First-principles data

r²SCAN+D4 gives monoclinic HfMo6S14I4Br2Cl6 (space group #12) a formation energy of -0.91 eV per atom.

DFT (r2SCAN) predicts that hexagonal KAuTe (space group #194) has a formation energy of -0.78 eV per atom.

DFT (r2SCAN) gives Ti7Ta2Sn2C6As2 (space group P2/m) a formation energy of -0.88 eV per atom.

hybrid DFT (HSE06) gives Y3Sb5O12 (space group I-43m) a formation energy of -2.27 eV per atom.

r²SCAN+rVV10 predicts that rhombohedral Pd2Ta5Mo2N6 (space group #160) has a formation energy of -0.85 eV per atom.

DFT (r2SCAN) gives tetragonal CsSc2OTe2 (space group #123) a formation energy of -2.06 eV per atom.

DFT (r2SCAN) predicts that CsGa2Ta8Te8 (space group P4/m) has a formation energy of -0.51 eV per atom.

hybrid DFT (HSE06) gives LuScAl2O6 (space group P21/m) a formation energy of -3.42 eV per atom.

DFT (r2SCAN) gives tetragonal Ho2Pt (space group #140) a formation energy of -0.96 eV per atom.

DFT (r2SCAN) predicts that monoclinic ZrAsP (space group #12) has a formation energy of -0.87 eV per atom.

r²SCAN+rVV10 gives Au2InAlS4 (space group I-42m) a formation energy of -0.51 eV per atom.

DFT (r2SCAN) gives orthorhombic La4O4SeS2 (space group #38) a formation energy of -3.14 eV per atom.

DFT (r2SCAN) gives orthorhombic SeO2 (space group #26) a formation energy of -0.70 eV per atom. Measurements on SeO2 (P42/mbc) find a formation enthalpy of -0.778 eV/atom (298 K).

DFT (r2SCAN) gives tetragonal ZrZnGa2 (space group #139) a formation energy of -0.47 eV per atom.

r²SCAN+rVV10 predicts that hexagonal GaAl2BC3 (space group #186) has a formation energy of -0.04 eV per atom.

DFT (r2SCAN) gives cubic SrS2O7 (space group #205) a formation energy of -1.86 eV per atom.

DFT (r2SCAN) predicts that rhombohedral Ti4Fe3Co (space group #166) has a formation energy of -0.27 eV per atom.

r²SCAN+rVV10 gives orthorhombic GaThN (space group #63) a formation energy of -1.30 eV per atom.

DFT (r2SCAN) gives triclinic La8Cr3TiRu4O24 (space group #2) a formation energy of -2.84 eV per atom.

r²SCAN+D4 predicts that monoclinic TeSO6 (space group #12) has a formation energy of -1.05 eV per atom.

DFT (r2SCAN) predicts that Ba8Zr3Sb4O24 (space group Pm-3m) has a formation energy of -2.85 eV per atom.

DFT (r2SCAN) gives Ti4V8C7 (space group R3m) (no spin) a formation energy of -0.65 eV per atom.

DFT (r2SCAN) gives chalcopyrite ZnGeP2 (space group #122) a formation energy of -0.29 eV per atom. Experiment gives ZnGeP2 (I-42d) a formation enthalpy of -96.7 kJ/mol.

DFT (r2SCAN) gives Ta3Ru (space group P4/mmm) a formation energy of -0.31 eV per atom.

r²SCAN+rVV10 predicts that trigonal Zr4Pb2C3 (space group #164) has a formation energy of -0.78 eV per atom.

DFT (r2SCAN) gives orthorhombic Ho2PdSn6 (space group #65) a formation energy of -0.54 eV per atom.

DFT (r2SCAN) gives cubic Nb2FeAl3 (space group #212) a formation energy of -0.42 eV per atom.

DFT (r2SCAN) predicts that orthorhombic RbY(CN2)2 (space group #60) has a formation energy of -0.88 eV per atom.

optB86b-vdW gives monoclinic Cs2LiMgAsSe (space group #12) a formation energy of -0.97 eV per atom.

DFT (r2SCAN) gives rhombohedral Mg3Rh3Bi (space group #166) a formation energy of -0.43 eV per atom.

DFT (r2SCAN) gives hexagonal Ta2Co3Be (space group #194) a formation energy of -0.17 eV per atom.

DFT (r2SCAN) predicts that orthorhombic V2TeO7 (space group #19) has a formation energy of -2.04 eV per atom.